RbScMnCl6 [P312] by PBEsol => formation energy -1.82 eV per atom
ScZrInGa [P4mm] by AM05+SOC (remark: doubtful: it includes the strain energy of another functional's geometry) => formation energy -0.52 eV per atom
ZnInF6 [R-3] by HSE06 => formation energy -2.04 eV per atom
ordered LiMg0.5Hg0.5Bi [P-4m2] by SOGGA => formation energy -0.27 eV per atom
ordered Ga0.25Al1.75NSb [R3m] by HSE06 => formation energy -0.49 eV per atom
CoAu5 [Cmmm] by AM05 (remark: not the ground state; doubtful: it relaxed to a cell whose proportions differ from the given one's by over 8%) => formation energy 0.17 eV per atom
Sc3GaInN5 [Imm2] by PET-OMat-S+D3(BJ) (machine-learned potential) => formation energy -1.24 eV per atom
LaIrRh [Imma] by HSE06 => formation energy -0.81 eV per atom
Fr2NbOF5 [I4mm] by r²SCAN => formation energy -3.22 eV per atom
ordered W0.75Mo0.25C [P-6m2] by mBEEF (remark: doubtful: it includes the strain energy of another functional's geometry) => formation energy -0.09 eV per atom
BaPd2 [P6/mmm] by HSE06 => formation energy -0.59 eV per atom
AlPS2Se2 [C2] by PBEsol => formation energy -0.47 eV per atom
ordered GaP0.2As0.4Sb0.4 [R3m] by HSE06 (remark: doubtful: it includes the strain energy of another functional's geometry) => formation energy -0.33 eV per atom
AuSbAs [P3m1] by RPA@r2SCAN => formation energy 0.07 eV per atom
Au4InPd7 [P-43m] by HSE06 => formation energy 0.15 eV per atom
WNbGe2 [P-6m2] by r²SCAN => formation energy 0.01 eV per atom
AuAgBr6 [R-3] by PBEsol => formation energy -0.22 eV per atom
Ag2HgGeTe2S2 [C2] by HSE06 => formation energy -0.24 eV per atom
ordered SnS0.25Se0.5Te0.25 [R3m] by HSE06 (remark: doubtful: it includes the strain energy of another functional's geometry) => formation energy -0.34 eV per atom
Ti6Al2C [P-62m] by MACE-MPA-0 (machine-learned potential) => formation energy -0.35 eV per atom
ordered K0.25Na0.75CN [Pm] by PBEsol => formation energy -0.11 eV per atom
Ba2Au [I4/mmm] by rev-vdW-DF2 => formation energy -0.53 eV per atom
CeSnO4 [P4/nmm], 2/2 superlattice by LDA => formation energy -2.80 eV per atom
CsKRbIrH6 [F-43m] by PET-OMat-S+D3(BJ) (machine-learned potential) => formation energy -0.39 eV per atom